Computed values

ScTaO4 (Cmmm) by SevenNet-l3i5 (machine-learned potential) => lowest zone-centre optic mode frequency (negative when imaginary) 13.68 1/cm
fluorite calcium fluoride, (001) biaxial strain, ε = +1.2% by DFT-PBEsol => lowest zone-centre optic mode frequency (negative when imaginary) 237.9 1/cm, direction-averaged optical dielectric constant 2.304 [expt.: unstrained CaF2 (Fm-3m): electronic permittivity 2.04]
Ga4As3Sb (Amm2, no. 38) by SevenNet-l3i5 (machine-learned potential) => lowest zone-centre optic mode frequency (negative when imaginary) 58.14 1/cm
Sr3ZrTi2O9 (P4/mmm, no. 123) by rigid-ion Morse (force field) => lowest zone-centre optic mode frequency (negative when imaginary) 87.73 1/cm
NiTa2 (Fm-3m, no. 225) by DFT-r2SCAN => lowest zone-centre optic mode frequency (negative when imaginary) 157.1 1/cm
Hf2SiGeO8 (Imm2, no. 44) by SevenNet-0+D3(BJ) (machine-learned potential) => lowest zone-centre optic mode frequency (negative when imaginary) 83.88 1/cm
ZrSiTe (zirconium silicon telluride) (P4/nmm, no. 129) by PET-OMAD-S+D3(BJ) (machine-learned potential) => lowest zone-centre optic mode frequency (negative when imaginary) 100.4 1/cm
PbZnS2 (P-6m2, no. 187) by DFT (LDA) => lowest zone-centre optic mode frequency (negative when imaginary) -106.6 1/cm
InAlN2 (P4/mmm, no. 123) by PET-OMat-S (machine-learned potential) => lowest zone-centre optic mode frequency (negative when imaginary) -177.5 1/cm
zincblende indium(III) arsenide (F-43m, no. 216), (110) biaxial strain, ε = +3% by GFN1-xTB (tight binding) => lowest zone-centre optic mode frequency (negative when imaginary) 211.3 1/cm
hexagonal tungsten carbide (P-6m2, no. 187), (0001) biaxial strain, ε = -4.5% by DFT-PBEsol => lowest zone-centre optic mode frequency (negative when imaginary) 625.0 1/cm
CoGaAl (F-43m, no. 216) by DFT-PBEsol => lowest zone-centre optic mode frequency (negative when imaginary) 217.9 1/cm
ZrS2 (zirconium(IV) sulfide), two-dimensional structure, uniaxial Δa/a0 = +1.5% at fixed transverse dimensions, with a the shortest lattice vector by PET-OMAD-S+D3(BJ) (machine-learned potential) => lowest zone-centre optic mode frequency (negative when imaginary) 153.2 1/cm
Ba2ZrSnO6 (Fm-3m, no. 225) by DFT-PBEsol => lowest zone-centre optic mode frequency (negative when imaginary) 45.14 1/cm
LaPd2Ga3 (P6/mmm, no. 191) by DFT-PBEsol => lowest zone-centre optic mode frequency (negative when imaginary) 66.80 1/cm
CoPtMnNi (P4mm) by PET-OMat-S (machine-learned potential) (remark: doubtful: it relaxed to a cell whose proportions differ from the given one's by over 8%) => lowest zone-centre optic mode frequency (negative when imaginary) 119.5 1/cm
MgMnSeTe (Pmm2) by PBEsol+U (remark: not the ground state) => lowest zone-centre optic mode frequency (negative when imaginary) 56.09 1/cm
Ga3ScO6 (R3) by GFN1-xTB (tight binding) => lowest zone-centre optic mode frequency (negative when imaginary) 111.1 1/cm
InGa3As4 (Amm2, no. 38) by GFN1-xTB (tight binding) => lowest zone-centre optic mode frequency (negative when imaginary) 20.23 1/cm
Zn6Te5Se (P31m) by Stillinger-Weber (force field) => lowest zone-centre optic mode frequency (negative when imaginary) 63.20 1/cm
TlCl (Fm-3m), +0.75% uniaxial strain along [001] by DFT-PBE => lowest zone-centre optic mode frequency (negative when imaginary) 55.42 1/cm, direction-averaged optical dielectric constant 4.026 [expt.: unstrained TlCl (Pm-3m): electronic permittivity 5.1 (square of refractive index)]
PbSi7C8 (P3m1, no. 156), under 20 GPa pressure by PET-OMat-S (machine-learned potential) => lowest zone-centre optic mode frequency (negative when imaginary) 52.27 1/cm
Co2CO (P-6m2, no. 187) by SevenNet-0 (machine-learned potential) => lowest zone-centre optic mode frequency (negative when imaginary) -324.4 1/cm
VNbO5 (Pm, no. 6) by PET-OMat-S+D3(BJ) (machine-learned potential) => lowest zone-centre optic mode frequency (negative when imaginary) -398.3 1/cm
In3Al2NSb4 (R3m, no. 160) by PET-OMat-S (machine-learned potential) => lowest zone-centre optic mode frequency (negative when imaginary) 19.49 1/cm
Mg2Pb (magnesium plumbide) (Fm-3m, no. 225) by DFT-PBEsol => lowest zone-centre optic mode frequency (negative when imaginary) 172.5 1/cm
TaN (tantalum mononitride) (P6_3/mmc, no. 194), at the lattice parameters of ZrN by PET-OMAD-S (machine-learned potential) => lowest zone-centre optic mode frequency (negative when imaginary) 64.80 1/cm
YSc2N3 (Immm, no. 71), +0.5% [100] uniaxial strain by DFT-r2SCAN => lowest zone-centre optic mode frequency (negative when imaginary) 151.3 1/cm
HfPI (P3m1, no. 156) by PBE+D3(BJ) => lowest zone-centre optic mode frequency (negative when imaginary) 80.85 1/cm
Ba3ZrSn2O9 (Cmmm) by rigid-ion Morse (force field) => lowest zone-centre optic mode frequency (negative when imaginary) 95.33 1/cm
MgZnSi2O6 (R3, no. 146) by SevenNet-0+D3(BJ) (machine-learned potential) => lowest zone-centre optic mode frequency (negative when imaginary) 154.7 1/cm
ZnS (zinc sulphide) (P6_3/mmc, no. 194), at the lattice parameters of NiS by DFT-PBE => lowest zone-centre optic mode frequency (negative when imaginary) 125.3 1/cm